Computed values

With RPBE, we obtain for Sc4InGaN6 (Pm) (remark: doubtful: it includes the strain energy of another functional's geometry) a formation energy per atom of -1.2 eV per atom.
With LAK, we obtain for hexagonal NbWTe4 (P-6m2) (remark: doubtful: it includes the strain energy of another functional's geometry) a formation energy per atom of -0.2 eV per atom.
Calculations on orthorhombic Sc2PbSe4 (Pnma) with PET-OMAD-S (machine-learned potential) yield a formation energy per atom of -1.4 eV per atom.
With MACE-MPA-0 (machine-learned potential), we obtain for tetragonal Ga2NP (P-4m2) a formation energy per atom of -0.2 eV per atom.
Calculations on PtPdSi2 (Pmn21) with PET-OMat-S (machine-learned potential) yield a formation energy per atom of -0.6 eV per atom.
Calculations on Sc2AlBN4 (Pm) with SCAN (remark: doubtful: it includes the strain energy of another functional's geometry) yield a formation energy per atom of -1.4 eV per atom.
With SevenNet-l3i5+D3(BJ) (machine-learned potential), we obtain for In2GaAlO6 (R3) a formation energy per atom of -2.0 eV per atom.
Calculations on Mn2AlB2 MAB phase with DFT (PBEsol) yield a formation energy per atom of -0.5 eV per atom.